Within ωB97M-V with measured sublimation enthalpies and rev-vdW-DF2's formation energy of the solid, the reaction MoH2Cp2(g) + 2 SiH4(g) → MoSi2(s) + 5 C2H2(g) + 5 H2(g) (remark: this method missed its lab check) is found to have a ΔH_r at 298 K of 7.42 eV.
Within r²SCAN+rVV10, a slab model of the cubic ZrO2 (111) surface (Fm-3m, free-standing, 5 cation layers) (in-plane lattice relaxed, with areas as cut, bare, held to its symmetry) (remark: the same calculation in HSE06 missed its lab check; keeps its phase only while its symmetry is held; the k-mesh can miss a band edge) is found to have an IE from the bulk valence band edge (two-face mean) of 7.25 eV.